DFT results

Compound & Symmetry & System & Method & Result & experimental value \\
\hline
NaFeO2 & No. 12 & - & PBE & cell length a 5.374 Å; b 3.013 Å; c 5.664 Å; crystal density 4.238 g/cm³; avg. NN distance r_NN 2.129 Å; β (conventional cell) 108.7 ° & NaFeO2 (phase not stated): density 4.05 g/cm³ \\
SiGe & P-6m2 & - & PBE & elastic constant C44 43.23 GPa; Voigt-Reuss-Hill Poisson ratio ν_VRH 0.219; H_V (empirical estimate) 7.748 GPa; speed of sound (longitudinal, polycrystalline) 6.117 km/s; transverse wave speed c_T in a polycrystalline solid 3.669 km/s; Debye temperature (elastic) 431.7 K & - \\
SnWO5 & No. 26 & +2% [001] uniaxial strain, lateral dimensions fixed & PBEsol & orientationally averaged effective hole mass (harmonic average) 4.622 m_0; E(ε) − E(0) 0.597 meV atom⁻¹; σ_uniaxial (tensile > 0) 0.632 GPa & - \\
Mo4FeCoB4 & No. 83 & (110) plane strained biaxially by -2% & r2SCAN+rVV10 & net spin moment 0.33 μ_B/atom & - \\